Formula & System & Method & Remark & Ea from the adsorbed reactant [eV] \\
\hline
reaction Mo(CH2CHCH2)Cp(CO)2* → Mo(CH2CHCH2)Cp(CO)* + CO* on Mo(321) precovered with 10.8 O per nm² & surface cell area 1.67 nm² & rev-vdW-DF2 & this method missed its lab check on clean surfaces' barriers; an adsorbed state may be short-lived; it may split as it lands; the barrier may be far too high, as the path may not begin at the reactant's lowest pose; the saddle has no imaginary mode on a rigid slab & 1.35 \\
HCO(ads) → CO(ads) + H(ads) on Ti₅Si₃(0001) with mixed Si/Ti termination & - & rev-vdW-DF2 & this method missed its lab check; the program warned about an electronic state & 1.10 \\